Simulation summary

Ge3Si [No. 115] by DFT-r2SCAN -> EPC constant λ at an n-type doping level of 0.1 electrons/atom (r2SCAN) 0.43, α²F-weighted log-average phonon energy from r2SCAN with 0.1 excess electrons per atom 15.3 meV, r2SCAN superconducting transition temperature from anisotropic theory with 0.1 added electrons per atom 0.9 K, T_c at 0.1 e/atom electron doping (r2SCAN) 0.8 K
InSmS3 [No. 11] by DFT-r2SCAN -> EPC constant λ at an n-type doping level of 0.1 electrons/atom (r2SCAN) 1.00, α²F-weighted log-average phonon energy from r2SCAN with 0.1 excess electrons per atom 14.3 meV, r2SCAN superconducting transition temperature from anisotropic theory with 0.1 added electrons per atom 12.6 K, T_c at 0.1 e/atom electron doping (r2SCAN) 11.6 K